First-principles data

Cu2Au (No. 164), (01-12) slab
functional: r2SCAN meta-GGA
E_surf: 1.06 J/m^2

Sc2In (No. 194)
functional: r2SCAN meta-GGA
remark: the magnetic order is undecided
maximum magnetic moment on an individual atom: 0.42 μ_B
net magnetization: 0.16 T
absolute spin polarisation at the Fermi level: 81 %
energy advantage of parallel spin alignment over the best alternative arrangement: 1 meV per magnetic atom

TiNb3O6 (No. 148), (21-31) slab
functional: r²SCAN+U
E_surf: 1.16 J/m^2

CdIn4P4S (No. 160)
functional: G0W0@r²SCAN (with r²SCAN's spin-orbit coupling added)
calculated lowest direct G₀W₀ quasiparticle gap including SOC: 1.32 eV
calculated offset of the smallest direct gap above the band gap in G0W0 with SOC: 0.00 eV

Ba2NbF8 (Cm)
functional: r2SCAN meta-GGA
formation energy from the elements: -3.81 eV per atom

InGa2AlO6 (C2/c)
functional: HSE06 hybrid DFT
calculated electronic band gap: 3.82 eV

Mg2CdTeSe2 (No. 36)
functional: HSEsol
V/N: 28.6 Å^3/atom

AgAu3In4Te8 (P1)
functional: HSE06 hybrid DFT
remark: without spin-orbit coupling
calculated electronic band gap: 0.28 eV

Ho6TlGa2 (No. 71), (100) slab
functional: r2SCAN meta-GGA
E_surf: 1.26 J/m^2

Mg2IrGa3 (No. 63), (110) slab
functional: r2SCAN meta-GGA
E_surf: 0.68 J/m^2

BaAu2SnS4 (C2221)
functional: r2SCAN meta-GGA
electronic dielectric permittivity ε_el (r2SCAN meta-GGA): 6.86

Cu2MgSnSe4 (I-4), (211) surface
functional: r²SCAN+rVV10
E_surf: 0.61 J/m^2

La4Ge3Sb (No. 65), (111) slab
functional: r2SCAN meta-GGA
work function Φ: 2.75 eV

Fe6PbSi (No. 123), (001) slab
functional: RPBE
energy of oxygen adsorption with the revised Perdew–Burke–Ernzerhof (RPBE) functional: -0.687 eV

TiSiO4 (F-43m)
functional: r2SCAN meta-GGA
formation energy from the elements: -3.09 eV per atom

In2SnTe (I-42d), elements: In and Sn
functional: r²SCAN+rVV10
lowest In–Sn antisite pair formation energy: 0.78 eV